{"formula": "Sc6Ir5Pt", "sg": "Cmmm", "case": "neutral Sc-on-Ir antisite (site 1 of 3), 36-atom cell", "xc": "vdW-DF2", "D(E) averaged from about 0.4 eV below to about 0.4 eV above E_F [states/eV per atom]": 0.541}
{"formula": "Sb3As5Se12", "sg": "Pm", "xc": "DD-RSH-CAM", "calculated E_gap [eV]": 0.84}
{"formula": "ordered ScZrFeSi1.5Ge0.5", "sg": "Cm", "xc": "MACE-MPA-0 (machine-learned potential)", "volume per atom [Å^3/atom]": 16.3}
{"formula": "(11-20)-oriented PtAu2 surface", "sg": "P-3m1", "case": "7.1 Å film", "xc": "vdW-DF2", "D(E) averaged from about 0.2 eV below to about 0.2 eV above E_F [states/eV per atom]": 0.547}
{"formula": "(100)-oriented Na2AgAsS4 surface", "sg": "I-4", "case": "10.5 Å film", "xc": "r2SCAN", "conduction band minimum below the vacuum level [eV]": 4.00}
{"formula": "NbVO5", "sg": "P2_1/m", "case": "Ta on the vanadium site, 25% Ta", "xc": "r²SCAN+D3(BJ)-ATM", "calculated maximum gap around the Fermi energy [eV]": 2.017, "calculated highest occupied to lowest unoccupied eigenvalue gap [eV]": 2.017}
{"formula": "Mg4SnSb", "sg": "P4/mmm", "case": "neutral Sb vacancy, 48-atom cell", "xc": "MS-PBEl", "remark": "doubtful", "D(E) averaged from about 0.4 eV below to about 0.4 eV above E_F [states/eV per atom]": 0.329}
{"formula": "ordered Mg2.5Zn0.5Ag2", "sg": "P4/mmm", "case": "neutral Mg vacancy (site 3 of 3), 40-atom cell, from the pure elements", "xc": "r2SCAN", "defect formation energy [eV]": 1.05}